Computed values

Ba3Mn2RuO9 [C2/m, No. 12]
functional: r2SCAN+U
elastic shear modulus: 57 GPa
E-modulus: 144 GPa

BiPtTe [P2_13, No. 198], gap: HSE06, wavelength: 193, period: 100, width: 30, height: 300
functional: r2SCAN+rVV10, with independent particles
Re(ñ) of the film at 193 nm: 1.33
film k at 193 nm: 2.03

LaAgF4 [P4/mmm, No. 123]
functional: HSEsol
E_f: -3.23 eV/atom

Ca2Ga2SeS4 [P-3m1]
functional: r2SCAN+rVV10
κL along a at room temperature (BTE, r2SCAN): 10.64 W m-1 K-1
κL along b at room temperature (r2SCAN, phonon BTE): 10.64 W m-1 K-1
lattice thermal conductivity along [001] at room temperature obtained by solving the BTE with r2SCAN force constants: 1.65 W m-1 K-1
phonon mean-free-path at a normalised accumulated thermal conductivity of 0.5 at room temperature (Peierls–Boltzmann equation, r²SCAN): 42.5 nm
r2SCAN-BTE orientationally averaged lattice thermal conductivity at room temperature in the isotopically pure limit: 7.78 W m-1 K-1
4-phonon to total scattering rate ratio for heat-carrying modes (phonon BTE, r2SCAN, 300 K): 6.8 %